1. AgV(SO4)2 (#12): r2SCAN+U vibrational free energy (50 K) 89 meV/atom, vibrational free energy (100 K) 87 meV/atom, vibrational free energy (200 K) 76 meV/atom, vibrational free energy (298 K) 59 meV/atom, vibrational free energy (600 K) -25 meV/atom, vibrational free energy (1000 K) -187 meV/atom
2. MnFe15 (#221): r2SCAN vibrational free energy (50 K) 41 meV/atom, vibrational free energy (100 K) 39 meV/atom, vibrational free energy (200 K) 27 meV/atom, vibrational free energy (298 K) 5 meV/atom, vibrational free energy (600 K) -105 meV/atom, vibrational free energy (1000 K) -309 meV/atom
3. NiPtIrO6 (#163): r2SCAN+U vibrational free energy (50 K) 72 meV/atom, vibrational free energy (100 K) 70 meV/atom, vibrational free energy (200 K) 62 meV/atom, vibrational free energy (298 K) 47 meV/atom, vibrational free energy (600 K) -33 meV/atom, vibrational free energy (1000 K) -194 meV/atom
4. ErPt2Si2 (#129): r2SCAN vibrational free energy (50 K) 34 meV/atom, vibrational free energy (100 K) 29 meV/atom, vibrational free energy (200 K) 8 meV/atom, vibrational free energy (298 K) -23 meV/atom, vibrational free energy (600 K) -159 meV/atom, vibrational free energy (1000 K) -400 meV/atom
5. Sc6WO12 (#148): r2SCAN vibrational free energy (50 K) 70 meV/atom, vibrational free energy (100 K) 69 meV/atom, vibrational free energy (200 K) 62 meV/atom, vibrational free energy (298 K) 48 meV/atom, vibrational free energy (600 K) -31 meV/atom, vibrational free energy (1000 K) -190 meV/atom
6. FeCO3 (C2/c): r2SCAN+U vibrational free energy (50 K) 103 meV/atom, vibrational free energy (100 K) 102 meV/atom, vibrational free energy (200 K) 95 meV/atom, vibrational free energy (298 K) 82 meV/atom, vibrational free energy (600 K) 11 meV/atom, vibrational free energy (1000 K) -133 meV/atom
7. HgCd7Te8 (#216): r2SCAN+rVV10 vibrational free energy (50 K) 16 meV/atom, vibrational free energy (100 K) 7 meV/atom, vibrational free energy (200 K) -26 meV/atom, vibrational free energy (298 K) -71 meV/atom, vibrational free energy (600 K) -253 meV/atom, vibrational free energy (1000 K) -554 meV/atom
8. NaVSi2O6 pyroxene: r2SCAN+U vibrational free energy (50 K) 89 meV/atom, vibrational free energy (100 K) 88 meV/atom, vibrational free energy (200 K) 82 meV/atom, vibrational free energy (298 K) 70 meV/atom, vibrational free energy (600 K) 2 meV/atom, vibrational free energy (1000 K) -141 meV/atom
9. double perovskite La2MgSnO6: r2SCAN vibrational free energy (50 K) 59 meV/atom, vibrational free energy (100 K) 57 meV/atom, vibrational free energy (200 K) 47 meV/atom, vibrational free energy (298 K) 29 meV/atom, vibrational free energy (600 K) -64 meV/atom, vibrational free energy (1000 K) -244 meV/atom
10. BaAu2GeS4 (C2221): r2SCAN vibrational free energy (50 K) 32 meV/atom, vibrational free energy (100 K) 26 meV/atom, vibrational free energy (200 K) 3 meV/atom, vibrational free energy (298 K) -31 meV/atom, vibrational free energy (600 K) -176 meV/atom, vibrational free energy (1000 K) -427 meV/atom
11. trizinc diarsenate (#14): r2SCAN vibrational free energy (50 K) 70 meV/atom, vibrational free energy (100 K) 67 meV/atom, vibrational free energy (200 K) 57 meV/atom, vibrational free energy (298 K) 38 meV/atom, vibrational free energy (600 K) -53 meV/atom, vibrational free energy (1000 K) -228 meV/atom
12. orthorhombic BIBO: r2SCAN vibrational free energy (50 K) 113 meV/atom, vibrational free energy (100 K) 112 meV/atom, vibrational free energy (200 K) 107 meV/atom, vibrational free energy (298 K) 97 meV/atom, vibrational free energy (600 K) 40 meV/atom, vibrational free energy (1000 K) -83 meV/atom
13. MgMn2(PO4)2 (#2): r2SCAN+U vibrational free energy (50 K) 86 meV/atom, vibrational free energy (100 K) 85 meV/atom, vibrational free energy (200 K) 77 meV/atom, vibrational free energy (298 K) 63 meV/atom, vibrational free energy (600 K) -13 meV/atom, vibrational free energy (1000 K) -165 meV/atom
14. Cs2RbFe(CN)6 (#14): r2SCAN vibrational free energy (50 K) 87 meV/atom, vibrational free energy (100 K) 82 meV/atom, vibrational free energy (200 K) 64 meV/atom, vibrational free energy (298 K) 38 meV/atom, vibrational free energy (600 K) -79 meV/atom, vibrational free energy (1000 K) -284 meV/atom
15. Al2O3 (Pbcn): r2SCAN vibrational free energy (50 K) 92 meV/atom, vibrational free energy (100 K) 92 meV/atom, vibrational free energy (200 K) 89 meV/atom, vibrational free energy (298 K) 81 meV/atom, vibrational free energy (600 K) 25 meV/atom, vibrational free energy (1000 K) -100 meV/atom
16. orthorhombic perovskite caesium calcium iodide: r2SCAN+rVV10 vibrational free energy (50 K) 11 meV/atom, vibrational free energy (100 K) -1 meV/atom, vibrational free energy (200 K) -40 meV/atom, vibrational free energy (298 K) -91 meV/atom, vibrational free energy (600 K) -293 meV/atom, vibrational free energy (1000 K) -621 meV/atom
17. InCr2VO6 (R3): r2SCAN+U vibrational free energy (50 K) 72 meV/atom, vibrational free energy (100 K) 71 meV/atom, vibrational free energy (200 K) 64 meV/atom, vibrational free energy (298 K) 51 meV/atom, vibrational free energy (600 K) -24 meV/atom, vibrational free energy (1000 K) -178 meV/atom
18. CuInGa4Te8 (#111): r2SCAN+rVV10 vibrational free energy (50 K) 22 meV/atom, vibrational free energy (100 K) 15 meV/atom, vibrational free energy (200 K) -12 meV/atom, vibrational free energy (298 K) -50 meV/atom, vibrational free energy (600 K) -212 meV/atom, vibrational free energy (1000 K) -486 meV/atom
19. BaSn2S3 (#11): r2SCAN+rVV10 vibrational free energy (50 K) 26 meV/atom, vibrational free energy (100 K) 21 meV/atom, vibrational free energy (200 K) -3 meV/atom, vibrational free energy (298 K) -37 meV/atom, vibrational free energy (600 K) -187 meV/atom, vibrational free energy (1000 K) -445 meV/atom
20. NiSeS (#198): r2SCAN vibrational free energy (50 K) 37 meV/atom, vibrational free energy (100 K) 35 meV/atom, vibrational free energy (200 K) 20 meV/atom, vibrational free energy (298 K) -5 meV/atom, vibrational free energy (600 K) -124 meV/atom, vibrational free energy (1000 K) -340 meV/atom
21. CoMnAlO4 (#91): r2SCAN+U vibrational free energy (50 K) 75 meV/atom, vibrational free energy (100 K) 74 meV/atom, vibrational free energy (200 K) 68 meV/atom, vibrational free energy (298 K) 56 meV/atom, vibrational free energy (600 K) -17 meV/atom, vibrational free energy (1000 K) -167 meV/atom
22. CaAl2P2 (P63/mmc): r2SCAN vibrational free energy (50 K) 47 meV/atom, vibrational free energy (100 K) 46 meV/atom, vibrational free energy (200 K) 35 meV/atom, vibrational free energy (298 K) 14 meV/atom, vibrational free energy (600 K) -88 meV/atom, vibrational free energy (1000 K) -282 meV/atom
23. CsTl(SO4)2 (P-3): r2SCAN vibrational free energy (50 K) 82 meV/atom, vibrational free energy (100 K) 79 meV/atom, vibrational free energy (200 K) 64 meV/atom, vibrational free energy (298 K) 43 meV/atom, vibrational free energy (600 K) -56 meV/atom, vibrational free energy (1000 K) -238 meV/atom
24. Ga5As3S3 (#25): r2SCAN vibrational free energy (50 K) 37 meV/atom, vibrational free energy (100 K) 33 meV/atom, vibrational free energy (200 K) 16 meV/atom, vibrational free energy (298 K) -11 meV/atom, vibrational free energy (600 K) -137 meV/atom, vibrational free energy (1000 K) -362 meV/atom
25. Zn2GeAs4 (#62): r2SCAN vibrational free energy (50 K) 30 meV/atom, vibrational free energy (100 K) 25 meV/atom, vibrational free energy (200 K) 5 meV/atom, vibrational free energy (298 K) -26 meV/atom, vibrational free energy (600 K) -164 meV/atom, vibrational free energy (1000 K) -407 meV/atom
26. ZnNiCoF6 (#163): r2SCAN+U vibrational free energy (50 K) 51 meV/atom, vibrational free energy (100 K) 49 meV/atom, vibrational free energy (200 K) 38 meV/atom, vibrational free energy (298 K) 19 meV/atom, vibrational free energy (600 K) -80 meV/atom, vibrational free energy (1000 K) -268 meV/atom
27. neodymium orthovanadate (#141): r2SCAN vibrational free energy (50 K) 70 meV/atom, vibrational free energy (100 K) 69 meV/atom, vibrational free energy (200 K) 59 meV/atom, vibrational free energy (298 K) 41 meV/atom, vibrational free energy (600 K) -48 meV/atom, vibrational free energy (1000 K) -220 meV/atom
28. CaAg6F12 (#1): r2SCAN vibrational free energy (50 K) 35 meV/atom, vibrational free energy (100 K) 30 meV/atom, vibrational free energy (200 K) 10 meV/atom, vibrational free energy (298 K) -20 meV/atom, vibrational free energy (600 K) -156 meV/atom, vibrational free energy (1000 K) -393 meV/atom
29. Ta5W3 (#123): r2SCAN vibrational free energy (50 K) 26 meV/atom, vibrational free energy (100 K) 22 meV/atom, vibrational free energy (200 K) 1 meV/atom, vibrational free energy (298 K) -31 meV/atom, vibrational free energy (600 K) -173 meV/atom, vibrational free energy (1000 K) -421 meV/atom
30. CrSe2 (P-3m1): r2SCAN+rVV10 vibrational free energy (50 K) 28 meV/atom, vibrational free energy (100 K) 24 meV/atom, vibrational free energy (200 K) 3 meV/atom, vibrational free energy (298 K) -29 meV/atom, vibrational free energy (600 K) -170 meV/atom, vibrational free energy (1000 K) -416 meV/atom
31. Sr2Zn2Sb2O (#194): r2SCAN vibrational free energy (50 K) 27 meV/atom, vibrational free energy (100 K) 22 meV/atom, vibrational free energy (200 K) 0.0 meV/atom, vibrational free energy (298 K) -34 meV/atom, vibrational free energy (600 K) -180 meV/atom, vibrational free energy (1000 K) -433 meV/atom
32. NaTlAc2Te4 (P2/m): r2SCAN+rVV10 vibrational free energy (50 K) 13 meV/atom, vibrational free energy (100 K) 3 meV/atom, vibrational free energy (200 K) -32 meV/atom, vibrational free energy (298 K) -79 meV/atom, vibrational free energy (600 K) -269 meV/atom, vibrational free energy (1000 K) -581 meV/atom